First-principles data

MACE-MPA-0 (machine-learned potential) run on ordered Mg0.4Cd0.6O (C2/m, no. 12), neutral missing O atom (next to 2 Cd and 4 Mg), 30-atom supercell, elemental reference states finished: formation energy = 4.59 eV
GGA-PBEsol run on tetragonal ZrAl3, neutral missing Al atom (site 3 of 3), in the aluminum-rich limit, using a cell of 40 atoms finished: formation energy = 1.94 eV
r²SCAN run on ordered W0.75Mo0.25S0.5Se1.5 (Cm, no. 8), neutral Se on the S site (site 2 of 2), 24-atom supercell, elemental reference states (remark: doubtful: it includes the strain energy of another functional's geometry) finished: formation energy = 0.42 eV
r²SCAN+SOC run on ordered Hf0.25Zr0.75N (Imm2, no. 44), neutral missing Hf atom, 32-atom supercell, elemental reference states (remark: doubtful: it includes the strain energy of another functional's geometry) finished: formation energy = 4.22 eV
PET-OMat-S+D3(BJ) (machine-learned potential) run on ZrSnSe4 (P-3m1, no. 164), neutral missing Se atom (site 2 of 4), 36-atom supercell, elemental reference states finished: formation energy = 3.02 eV
GGA-PBEsol run on GeSi11 (Cm, no. 8), neutral missing Si atom (site 9 of 11), in the germanium-rich limit, using a cell of 36 atoms (remark: doubtful) finished: formation energy = 2.93 eV
GGA-PBE run on ordered YSc0.5Al0.5N2 (P2/m, no. 10), neutral missing Y atom (site 1 of 2), 32-atom supercell, elemental reference states finished: formation energy = 8.13 eV
r²SCAN run on ordered Sn0.2Si0.8C (R3m, no. 160), neutral missing Si atom (site 2 of 4), 30-atom supercell, elemental reference states (remark: doubtful: it includes the strain energy of another functional's geometry) finished: formation energy = 7.44 eV